When Ce-doped orthorhombic Pbcn HfO2 with 6.25% of cation sites doped (clamped to the polar phase's (001) plane at -2% biaxial strain, in its own lowest orientation, one quasi-random Hf30Ce2O64 cell) is calculated with HSE06 on r2SCAN+rVV10 geometries (remark: not checked against measurements), the highest filled level relative to the polar Pca21 film's (aligned at the anions) is -0.34 eV and the lowest empty level relative to the polar Pca21 film's (aligned at the anions) is -0.24 eV. We ran HSE06 on r2SCAN+rVV10 geometries on HfO2:Ca (3.12 cat%) in the monoclinic P21/c phase with compensating V_O on 1.56% of sites (clamped to the polar phase's (111) plane at +3% biaxial strain, in its own lowest orientation, one quasi-random Hf31CaO63 cell) (remark: not checked against measurements) and found that its highest filled level relative to the polar Pca21 film's (aligned at the anions) is -0.11 eV and its lowest empty level relative to the polar Pca21 film's (aligned at the anions) is -0.12 eV.